DFT results

GGA-PBEsol gives O substituting for P in BP in R3m (1 in 25) (remark: doubtful: the moment doesn't fit the electron count, so bands are partly filled on this k-mesh) a net spin moment of the cell of 0.769 μB and a largest spin moment on one atom of 0.080 μB.

r²SCAN gives O substituting for N in KCNS in Pbcm (1 in 8) a net spin moment of the cell of 1 μB and a largest spin moment on one atom of 0.155 μB.

revTPSS gives the Se_Mo⁰ defect in 2H-MoSe₂ (24-atom cell) (remark: doubtful: the moment doesn't fit the electron count, so bands are partly filled on this k-mesh) a net spin moment of the cell of 0.608 μB and a largest spin moment on one atom of 0.204 μB.

r2SCAN+rVV10 predicts that the Ni_Pd defect in Pt₃Pd₂ in C2/m (1 in 12) has a net spin moment of the cell of 8.293 μB and a largest spin moment on one atom of 1.173 μB.

DFT-LDA gives Sn substituting for Bi in BiSbS2I2 in Pmc21 (1 in 4) (remark: doubtful: the moment doesn't fit the electron count, so bands are partly filled on this k-mesh) a net spin moment of the cell of 0.625 μB and a largest spin moment on one atom of 0.166 μB.

MS2 predicts that the Ga_Ge defect (site 2 of 7) in ordered Ge₀.₈₇₅Si₀.₁₂₅ in P3m1 (14.3% Ga) (remark: doubtful) has a net spin moment of the cell of 0.188 μB and a largest spin moment on one atom of 0.030 μB.

PBE0 predicts that the Sb_Se defect (site 1 of 2) in HfSeS in Cm (11.1% Sb) (remark: doubtful) has a net spin moment of the cell of 0.250 μB and a largest spin moment on one atom of 0.067 μB.

r²SCAN predicts that the V_As⁰ defect in wurtzite AlAs in P6₃mc (36-atom cell) (remark: doubtful) has a net spin moment of the cell of 0.250 μB and a largest spin moment on one atom of 0.019 μB.

GGA-PBE gives the Re_Ta defect in Li₂TaNbO₆ in R3 (1 in 4) a net spin moment of the cell of 2 μB and a largest spin moment on one atom of 1.254 μB.

WC predicts that the V_Ba⁰ defect in BaTiO₃ in Pm (under -1% of biaxial strain in the (001) plane, 30-atom cell) (remark: doubtful: the moment doesn't fit the electron count, so bands are partly filled on this k-mesh) has a net spin moment of the cell of 1.468 μB and a largest spin moment on one atom of 0.177 μB.

AM05 gives the N_Ge defect in diamond-cubic Ge in Fd-3m (6.25% N) (remark: doubtful) a net spin moment of the cell of 0.312 μB and a largest spin moment on one atom of 0.058 μB.

PBE+D3(BJ) gives the V_Mo⁰ defect in WMoS₃Se in P3m1 (24-atom cell) (remark: doubtful: the moment doesn't fit the electron count, so bands are partly filled on this k-mesh) a net spin moment of the cell of 1.125 μB and a largest spin moment on one atom of 0.144 μB.

r²SCAN predicts that Sr₃In₆PbAs₅ in P31m (close pair) (remark: doubtful) has a net spin moment of the cell of 0.445 μB, a largest spin moment on one atom of 0.054 μB and an interaction energy of the pair (negative for attraction) of -0.116 eV.

PBE+D3(BJ) gives a neutral Pb vacancy in a sheet of PbCdTe2 (36-atom cell) (remark: doubtful) a net spin moment of the cell of 0.003 μB and a largest spin moment on one atom of 0.001 μB.

revPBE gives a neutral Al vacancy in GaAlP2 in P-4m2 (32-atom cell) (remark: doubtful: the moment doesn't fit the electron count, so bands are partly filled on this k-mesh) a net spin moment of the cell of 1.887 μB and a largest spin moment on one atom of 0.143 μB.

HSE06+D3(BJ) predicts that the V_Al⁰ defect in Ga₅AlAs₆ in R3 (48-atom cell) (remark: doubtful) has a net spin moment of the cell of 1 μB.

vdW-DF2 predicts that Fe substituting for Al (site 2 of 3) in In3Al3PAs5 in P3m1 (1 in 9) (remark: doubtful: the moment doesn't fit the electron count, so bands are partly filled on this k-mesh) has a net spin moment of the cell of 4.556 μB and a largest spin moment on one atom of 3.490 μB.

LAK gives Ga substituting for Zn in perovskite KZnF3 in Pm-3m (25% Ga) (remark: doubtful: the moment doesn't fit the electron count, so bands are partly filled on this k-mesh) a net spin moment of the cell of 0.594 μB and a largest spin moment on one atom of 0.265 μB.

r²SCAN predicts that a neutral N vacancy (site 4 of 6) in InGa3Al2N6 in P3m1 (36-atom cell) (remark: doubtful) has a net spin moment of the cell of 0.125 μB and a largest spin moment on one atom of 0.019 μB.

r2SCAN+rVV10 gives a neutral Ga vacancy in GaAlO3 in R3c (40-atom cell) a net spin moment of the cell of 3 μB and a largest spin moment on one atom of 0.476 μB.

HSE gives the As_C defect (site 2 of 6) in ZrSiC₂ in P3m1 (1 in 24) (remark: doubtful) a net spin moment of the cell of 1 μB.

GGA-PBE predicts that the V_In⁰ defect in ScCu₂InO₄ in P-3m1 (32-atom cell) has a net spin moment of the cell of 3 μB and a largest spin moment on one atom of 0.228 μB.

DFT-LDA predicts that the Sc_Mo defect in WMoS₂Se₂ in P3m1 (1 in 4) (remark: doubtful) has a net spin moment of the cell of 0.000 μB and a largest spin moment on one atom of 0.001 μB.

GGA-PBEsol predicts that a neutral Zn vacancy in MgZnGe2O6 in R3 (40-atom cell) has a net spin moment of the cell of 2.001 μB and a largest spin moment on one atom of 0.202 μB.